Calculated properties

Zr₂Hf₂S₇Se (Cm) was studied in rev-vdW-DF2, where its calculated smallest direct gap equals 0.696 eV. Within rev-vdW-DF2, a neutral Au-on-Zr antisite defect (Au_Zr) (13-fold site) in Sn₂AuZr₆ (P31m) (27-atom simulation cell) is found to have a density of states within about 0.4 eV of the Fermi level of 0.978 states/eV per atom.